Calculated properties

amorphous form of InGaZnO4, Ga atom (bonded to 4 O; 3.50 Å from the defect) at an O vacancy holding one H (charge -1; as H on metal; the missing O was bonded to 1 In, 2 Ga and 1 Zn; nearest metals Ga at 1.8 Å, Ga at 2.1 Å, In at 2.3 Å, Zn at 2.4 Å and In at 3.7 Å) by DFT-r2SCAN (remark: such values missed their lab check; a learned potential made the glass; metals trap two of the electrons, and in HSE06 such forms are almost never as stable as charge +1; the sign means little, as η is near 1) -> quadrupole coupling C_Q of ⁷¹Ga 13.0 MHz, field-gradient asymmetry η 0.97